DFT results

Calculations on Ba₃ZrTi₂O₉ (Amm2, orthorhombic) (under biaxial strain of -0.5% in the (001) plane) with HSE06 hybrid DFT yield a theoretical bandgap energy of 3.59 eV.
With HSE06 hybrid DFT, we obtain for KAg2PCl6 (R3) a theoretical bandgap energy of 4.04 eV.
With DFT-LDA, we obtain for C₄F₆ (R3̄m, rhombohedral) (under biaxial strain of +1% in the (0001) plane) a theoretical bandgap energy of 6.05 eV.
Calculations on Sc₂In₃AlN₆ (P3m1, trigonal) ((0001) in-plane biaxial strain of +3.6%, no out-of-plane cell relaxation) with DFT (PBEsol) yield a theoretical bandgap energy of 1.07 eV.
Calculations on CrRh₆Sn (P4/mmm, tetragonal) with HSE06 hybrid DFT yield a theoretical bandgap energy of 0.00 eV.
Calculations on TaNbAs2 (Imm2) (+1.2% biaxial strain in the (001) plane) with DFT (PBEsol) yield a theoretical bandgap energy of 0.00 eV.
Calculations on GeBi₆Te₁₀ (R3̄m, rhombohedral) (under biaxial strain of -3.6% in the (0001) plane) with HSE06+D3(BJ) yield a theoretical bandgap energy of 0.91 eV.
Calculations on Ru2Co3PtAl6 (P4/mmm) with HSE06 hybrid DFT yield a theoretical bandgap energy of 0.00 eV.
With evGW0@r2SCAN, we obtain for Pt2Ge2TeSe (P21) (+2% uniaxial strain along [010]) a theoretical bandgap energy of 0.75 eV.
With r2SCAN meta-GGA, we obtain for MnRh₂In (P4/mmm, tetragonal) (under biaxial strain of -2% in the (001) plane) a theoretical bandgap energy of 0.00 eV.
Calculations on In3Ga5P7Sb (Pm) with HSEsol yield a theoretical bandgap energy of 0.23 eV.
Calculations on RbGeO (I4/mmm, tetragonal) (under 3 GPa) with r2SCAN meta-GGA yield a theoretical bandgap energy of 0.00 eV.
Calculations on Ag2GeSiTe4 (Fmm2) (+2% uniaxial strain along [001], other dimensions held) with r2SCAN meta-GGA yield a theoretical bandgap energy of 0.21 eV.
Calculations on ordered HfS₀.₅Te₁.₅ (C2/m, monoclinic) (under biaxial strain of +3% in the (100) plane) with HSE06+D3(BJ) yield a theoretical bandgap energy of 0.47 eV.
With r2SCAN meta-GGA, we obtain for Cu₂ZnSnSe₂Te₂ (C2, monoclinic) (under uniaxial strain of +2.25% in the [001] direction) (remark: doubtful: the gap is so narrow that the bands may be crossed or inverted) a theoretical bandgap energy of 0.07 eV.
With HSEsol, we obtain for Ba2SnO2Se2 (P21/m) a theoretical bandgap energy of 2.46 eV.